## Ge dangling bond (back-bonds to two Ge and one Si) near the interface of SiO2 on strain-relaxed Si0.25Ge0.75(001), z = 0.5 Å into Si0.25Ge0.75, with z = 0 at interface 2
HSE06 hybrid DFT results
remark: one site in one model; shallow levels aren't counted
charge state with minimum formation energy at the Si0.25Ge0.75 VBM: 0.00 e
stable charge state at the CBM of Si0.25Ge0.75: -1 e